DFT-r2SCAN run on Sn2Cu2CeLa (P-6m2) finished: DOS within ~0.4 eV of EF = 0.549 states/eV per atom, spin polarization near EF = 39.53 %, largest single-site spin moment (m_max) = 1.022 μB
HSE12 run on Ni7FeB4 (Cmm2), sheared by +1.5% between the [001] and [010] axes finished: DOS within ~0.4 eV of EF = 0.202 states/eV per atom, spin polarization near EF = -12.26 %, largest single-site spin moment (m_max) = 3.138 μB